[DFT-r2SCAN] amorphous InGaZnO4 (cooled at 270 K/ps), O atom (bonded to 2 In, 1 Ga and 1 Zn; 3.02 Å from the defect) at an O vacancy (charge 0; the missing O was bonded to 2 In and 1 Ga; nearest metals Ga at 1.1 Å, In at 2.0 Å, In at 3.0 Å, Zn at 3.2 Å and In at 3.6 Å) (remark: such values missed their lab check; a learned potential made the glass; includes a lasting rearrangement of the glass): ¹⁷O quadrupolar coupling constant C_Q = 2.79 MHz, quadrupolar asymmetry parameter ηQ = 0.42